Task: estimate the CHGNet 0.3.0 (machine-learned potential) result for Cd3Zn3SeTe5 (space group P2/m) (at 1.5 GPa) (remark: doubtful: it relaxed to a cell whose proportions differ from the given one's by over 8%).
Answer: average volume per atom 27.1 Å3/atom

Task: estimate the DFT (r2SCAN) result for trigonal Al2Mo4Nb3 (space group P-3m1).
Answer: N(E) within ~0.2 eV of E_F 0.587 states/eV per atom, polycrystalline shear modulus in the Voigt-Reuss-Hill approximation 71.43 GPa, Young's modulus (Voigt–Reuss–Hill average) 190.5 GPa, elastic stiffness c11 293.3 GPa, elastic stiffness c12 158.7 GPa and elastic stiffness c13 120.2 GPa